GGA-PBEsol run on CrCu3 (Pmmn) (remark: not the ground state) finished: magnetic moment per atom = 0.85 Bohr magnetons per atom
r2SCAN meta-GGA run on Hf3Zr3Ge2Si (#189) finished: DOS within ~0.2 eV of EF = 0.444 states/eV per atom
r2SCAN meta-GGA run on CsKPb2As2 (#156) finished: elastic Debye temperature θD = 154.0 K
GGA-PBEsol run on Co2Ag2CuRh (#12) finished: lowest zone-center optical phonon frequency (negative if imaginary) = 24.19 cm⁻¹